Computed values

Compound	Space group	Theory	Enthalpy of formation [eV atom⁻¹]
CuAlSe2	P42/m	DFT-r2SCAN	-0.63